First-principles data

- Cs2KRbCa4Sb4 in I4mm, -1% uniaxial strain along [100]: HSE06 hybrid DFT computed energy band gap 2.1 eV
- Bi4S4Br2ICl in Fmm2: DD-r2SCANH computed energy band gap 2.5 eV
- Mg3PtCu2 in P4/mmm: HSE06 hybrid DFT computed energy band gap 0.0 eV
- γ-CuI in F-43m, at p = 2 GPa: GW (G₀W₀@PBE) computed energy band gap 2.3 eV; vs observed: CuI (F-43m) at ambient pressure: band gap 3.0 eV
- MgCdGe2As4 in I-4, at p = 2 GPa: GGA-PBEsol computed energy band gap 0.4 eV
- MgHg5Se4Te2 in P3m1, -1% equibiaxial strain in (0001): LC-ωPBE computed energy band gap 4.1 eV
- Ti5W4 in P-3m1, at the lattice parameters of V5W4: HISS computed energy band gap 0.0 eV
- LaLiAuAg in R3m: GGA-PBEsol computed energy band gap 0.0 eV